According to transition-state theory on HSE06-D3(BJ)//r²SCAN+rVV10, the reaction SiHCl3(g) → SiCl3* + H* (dissociative adsorption) at facing atoms of two dimer rows (bare Si and bare Si) on bare (001) face of silicon in its (2×1) phase (2.36 nm² cell) (remark: r2SCAN+rVV10 missed its lab check on barriers; a bare dimer is flat rather than buckled in some state; a spin crossing wasn't calculated) has a log10(k/s⁻¹) from the adsorbed state at 800 °C of 8.4 and a log10(k/s⁻¹) from the adsorbed state at 1000 °C of 9.1. According to transition-state theory on r²SCAN+rVV10, the reaction SiCl4 → SiCl3* + Cl* (dissociative adsorption) on adsorbate-free Al(111) (1.10 nm² cell) (remark: this method missed its lab check on barriers) has a log10(k/s⁻¹) from the adsorbed state at 300 °C of 4.8 and a log10(k/s⁻¹) from the adsorbed state at 400 °C of 6.0. According to transition-state theory on r²SCAN+rVV10, the reaction Ga(CH3)3(g) → Ga(CH3)2* + CH3* (dissociative adsorption; Ga(CH3)2 goes to the N atom and CH3 to the In atom) at two bonded surface atoms (bare In and bare N) on clean InN (11$\bar{2}$0) (1.40 nm² cell) (remark: this method missed its lab check on barriers; a barrierless path may exist) has a log10(k/s⁻¹) from the adsorbed state at 400 °C of 12.0, a log10(k/s⁻¹) from the adsorbed state at 550 °C of 12.2 and a log10(k/s⁻¹) from the adsorbed state at 700 °C of 12.4. At the transition-state theory on rev-vdW-DF2//r²SCAN+rVV10 level, the reaction ZnEt* → Zn* + Et* (further dissociation; following ZnEt2 → ZnEt* + Et*; the grafted Zn is bonded to three Co of the surface) on adsorbate-free Co(0001) (0.84 nm² cell) (remark: not checked against measurements) shows a log10 of the rate coefficient for crossing the barrier, in s⁻¹, at 100 °C of 1.4, a log10 of the rate coefficient for crossing the barrier, in s⁻¹, at 200 °C of 3.7, a log10 of the rate coefficient for crossing the barrier, in s⁻¹, at 300 °C of 5.3 and a log10 of the rate coefficient for crossing the barrier, in s⁻¹, at 400 °C of 6.4. At the transition-state theory on rev-vdW-DF2//r²SCAN+rVV10 level, the reaction O-H* + ReF6 → O-ReF5* + HF (first ligand exchange) on α-cristobalite SiO2(101) with 4.9 single silanols per nm² (1.63 nm² cell) (remark: r2SCAN+rVV10 missed its lab check on barriers) shows a log10(k/s⁻¹) from the adsorbed state at 300 °C of 5.5 and a log10(k/s⁻¹) from the adsorbed state at 400 °C of 6.3. According to transition-state theory on HSE06-D3(BJ)//r²SCAN+rVV10 with a ωB97M-V cluster correction, the etch step (*GeH)(*Si)2Si(OH) + H2O(g) + H2O(g) → (*Si)2Si(OH)2 + *GeH2 + H2O(g) (H2O breaking the Si-Ge dimer bond, with a second H2O as the proton's relay) on Si0.5Ge0.5(100)-(2×1), with one H on each dimer atom (at the Si that starts bonded to O at 1.66, Si at 2.35, Si at 2.36 and Ge at 2.47 Å, whose 2.47 Å bond breaks, 1.22 nm² cell) (remark: r2SCAN+rVV10 missed its lab check on barriers; one random arrangement of the alloy; the saddle may be that of another motion) has a log10(k/s⁻¹) for barrier crossing from the adsorbed state at 25 °C of -4.4, a log10(k/s⁻¹) for barrier crossing from the adsorbed state at 250 °C of 2.3 and a log10(k/s⁻¹) for barrier crossing from the adsorbed state at 600 °C of 5.8. According to transition-state theory on r²SCAN+rVV10, the ligand transfer F* + AlCl(CH3)2 → CH3* + AlFCl(CH3), which hands CH3 to a top Ga atom (originally bonded to 3 N and 3 F) on F-covered GaN(0001) having three F atoms for each four uppermost Ga (1.40 nm² cell) (remark: this method missed its lab check on barriers; a barrierless path may exist; a bond has opened before the start, over an unknown barrier; other bonds change too; the polar slab has an unscreened field; the products lie above the transition state) has a log10(k/s⁻¹) from the adsorbed state at 150 °C of 9.9, a log10(k/s⁻¹) from the adsorbed state at 250 °C of 10.4 and a log10(k/s⁻¹) from the adsorbed state at 350 °C of 10.7. According to transition-state theory on HSE06-D3(BJ)//r²SCAN+rVV10, the reaction O-H* + PCl3 → O-PCl2* + HCl (first ligand exchange) on hydroxylated α-Al$_{2}$O$_{3}$(0001) (15.3 bridging OH nm⁻²) (1.37 nm² cell) (remark: r2SCAN+rVV10 missed its lab check on barriers) has a log10(k/s⁻¹) from the adsorbed state at 300 °C of 5.9 and a log10(k/s⁻¹) from the adsorbed state at 400 °C of 6.9. At the transition-state theory on r²SCAN+rVV10 level, the reaction CH2* → CH* + H* (decomposition of an adsorbed fragment; the group's H moves to a surface Ge atom that is bonded to its site) bridging neighbouring atoms of two dimers in one row (Ge and Ge) on otherwise clean Ge(001)-2×1 (2.56 nm² cell) (remark: this method missed its lab check on barriers; the surface rearranged as it relaxed) shows a log10 of the rate coefficient for crossing the barrier, in s⁻¹, at 300 °C of -9.4, a log10 of the rate coefficient for crossing the barrier, in s⁻¹, at 400 °C of -6.0 and a log10 of the rate coefficient for crossing the barrier, in s⁻¹, at 500 °C of -3.5. At the transition-state theory on r²SCAN+rVV10 level, the reaction GeH4(g) → GeH3* + H* (dissociative adsorption; GeH3 goes to the B atom and H to the Ge atom) at the two atoms of one dimer (bare Ge and bare B) on unpassivated, adsorbate-free Ge(001) surface, 2×1 (2.56 nm² cell) (remark: this method missed its lab check on barriers; a barrierless path may exist; one fragment hasn't reached its own site; the saddle may be that of another motion) shows a log10(k/s⁻¹) from the adsorbed state at 300 °C of 11.0, a log10(k/s⁻¹) from the adsorbed state at 400 °C of 11.3 and a log10(k/s⁻¹) from the adsorbed state at 500 °C of 11.5. At the transition-state theory on RPBE//r²SCAN+rVV10 level, the etch step *RuF + *F → RuF2(g) (the Ru is an adatom, and takes F from the terrace) on F-covered RuAl(110) (4.0 F/nm² on the terrace) (1.00 nm² cell) (remark: not checked against measurements; its electronic state is in doubt; r2SCAN+rVV10's magnetism here may be an artefact; the products lie above the transition state) shows a log10 of the rate coefficient for barrier crossing in s⁻¹ at 25 °C of -4.9, a log10 of the rate coefficient for barrier crossing in s⁻¹ at 250 °C of 2.9 and a log10 of the rate coefficient for barrier crossing in s⁻¹ at 600 °C of 7.0. According to transition-state theory on RPBE//r²SCAN+rVV10, the etch step *TaOF2 + *F → TaOF3(g) (the Ta is an adatom, and takes F from the terrace) on F-covered Ta(110) (7.3 F atoms per nm² on the terrace) (1.23 nm² cell) (remark: not checked against measurements; the products lie above the transition state; the saddle may be that of another motion) has a log10 of the rate coefficient for barrier crossing in s⁻¹ at 25 °C of 4.7, a log10 of the rate coefficient for barrier crossing in s⁻¹ at 250 °C of 8.2 and a log10 of the rate coefficient for barrier crossing in s⁻¹ at 600 °C of 10.1.